ZnMnIn2F6 (Fm-3m, no. 225)
functional: r²SCAN+U
absolute value of the nuclear quadrupole coupling constant of manganese: 0.089 MHz
highest Mn NQR frequency: 0.027 MHz
EFG V_zz (In): 0.00 ×10²¹ V/m²
EFG V_zz (F): 7.33 ×10²¹ V/m²
quadrupole asymmetry parameter for fluorine: 0.00

YSe3 (Cmcm, no. 63)
functional: r²SCAN+rVV10
mean Bader basin volume V_Bader of Y: 14.4 Å³
mean Bader basin volume V_Bader of Se: 26.0 Å³

IBr3Cl (P1, no. 1)
functional: r²SCAN+rVV10
calculated electronic band gap: 1.33 eV

Pb2CdPuO6 (C2/m, no. 12)
functional: hybrid DFT (HSE06)
calculated electronic band gap: 2.48 eV

Cu2Au3 (Immm, no. 71)
functional: DFT (r2SCAN)
elastic shear modulus: 29.5 GPa
Young modulus: 83.2 GPa
Poisson's ratio σ: 0.41
calculated density: 15.7 g/cm3
bulk modulus: 153 GPa
universal anisotropy index A^U: 5.7

KNH2 (P2_1/m, no. 11)
functional: r²SCAN+rVV10
elastic tensor component C44: 7.5 GPa
elastic tensor component C55: 7.3 GPa
elastic tensor component C66: 20.1 GPa
elastic tensor component C15: 3.5 GPa
elastic tensor component C25: 1.5 GPa
elastic tensor component C35: -1.9 GPa

Cs3Fe2I8 (C2/m)
functional: r²SCAN+U+rVV10
DOS at E_F: 0.20 per eV per atom

Ag2ZnIn2S5 (Cm, no. 8)
functional: DFT (r2SCAN)
elastic shear modulus: 18.2 GPa
Young modulus: 49.8 GPa
Poisson's ratio σ: 0.37
calculated density: 4.75 g/cm3
bulk modulus: 61.9 GPa
universal anisotropy index A^U: 1.2

Zr6RhIn2 (P-62m, no. 189)
functional: DFT (r2SCAN)
small-sphere absorption in water over the 400–700 nm range: 15 μm²/μm³
small-sphere absorption in water over the 700–1350 nm range: 5.6 μm²/μm³

Tl2CN2 (P-1, no. 2)
functional: r²SCAN+rVV10
compression modulus: 20 GPa

CaFe4Sn6 (Fmm2, no. 42)
functional: DFT (r2SCAN)
EFG V_zz (Ca): 1.70 ×10²¹ V/m²
quadrupole asymmetry parameter for calcium: 0.18
absolute value of the nuclear quadrupole coupling constant of calcium: 1.67 MHz
highest Ca NQR frequency: 0.357 MHz

Ni8PtP2 (Cm, no. 8)
functional: DFT (r2SCAN)
lightness (L*): 80
a*: 1
color parameter b*: 5
CIE 1976 a,b chroma: 5